Computed values

| crystal | symmetry | case | method | remark | result |
|---|---|---|---|---|---|
| tetragonal Al₃CaIr₂ | P4/mmm, tetragonal | - | SevenNet-0 (machine-learned potential) | doubtful: it relaxed to a cell whose proportions differ from the given one's by over 8% | G_VRH 27.81 GPa; E_VRH 77.51 GPa; elastic modulus C11 142.3 GPa; elastic modulus C12 129.8 GPa; elastic modulus C13 95.44 GPa; elastic modulus C33 168.3 GPa |
| monoclinic Ba₄CuO₆Pd | C2/m, monoclinic | - | r²SCAN+rVV10 | - | N(E) within ~0.4 eV of E_F 0.175 states/eV per atom |
| SrCa2Te3 | P-3m1 | - | HSE12 | - | computed minimum direct band gap 3.651 eV |
| trigonal AlAsGaSb | P3m1, trigonal | P = 6 GPa | DFT-LDA | - | computed minimum direct band gap 0.533 eV |